Calculated properties

compound  symmetry  functional  remark  result  measured
Cd<sub>2</sub>MgSe<sub>3</sub>  I-4m2  DFT (PBEsol)  -  directionally averaged hole effective mass (harmonic mean) 0.263 m_e  -
halite (NaCl)  -  DFT (PBE)  -  directionally averaged hole effective mass (harmonic mean) 1.367 m_e; polycrystalline shear modulus in the Voigt-Reuss-Hill approximation 14.18 GPa; Young's modulus (Voigt–Reuss–Hill average) 35.45 GPa; single-crystal elastic constant C11 47.18 GPa; single-crystal elastic constant C12 11.82 GPa  shear modulus 14.5 GPa (rocksalt), Young's modulus 40 GPa (rock salt), C11 48.6 GPa (single crystal, 298 K), C12 12.4 GPa (single crystal, 298 K, adiabatic)
Zn<sub>2</sub>CdSSe<sub>2</sub>  I-4m2  DFT (PBE)  -  directionally averaged hole effective mass (harmonic mean) 0.237 m_e; polycrystalline shear modulus in the Voigt-Reuss-Hill approximation 23.21 GPa; Young's modulus (Voigt–Reuss–Hill average) 61.23 GPa; single-crystal elastic constant C11 93.43 GPa; single-crystal elastic constant C12 27.56 GPa  -
AlInN<sub>2</sub>  R-3m  revPBE  doubtful  directionally averaged hole effective mass (harmonic mean) 0.711 m_e  -